Q: What does ωB97M-V/SMD//B3LYP-D4 with 12 explicit outer waters give for the reaction [WO(OH)(H2O)4]²⁺ ⇌ [WO(OH)2(H2O)3]⁺ + H⁺ in aqueous solution (remark: this method missed its lab check; the method's mean absolute error on like measurements is 1.6 log units)?
A: The pKa value at 25 °C is 0.1 and the standard Gibbs energy of reaction (Δ<sub>r</sub>G°) at 25 °C is 0.7 kJ mol⁻¹.

Q: What does DLPNO-CCSD(T)/CBS//B3LYP-D4 plus ωB97M-V/SMD solvation with no outer waters and a literature proton hydration energy give for the reaction [Pt(H<sub>2</sub>O)<sub>4</sub>]²⁺ ⇌ [Pt(OH)(H<sub>2</sub>O)<sub>3</sub>]⁺ + H⁺ in aqueous solution (remark: the same calculation in ωB97M-V/SMD missed its lab check; the method's mean absolute error on like measurements is 4.4 log units)?
A: The pKa value at 25 °C is -1.9.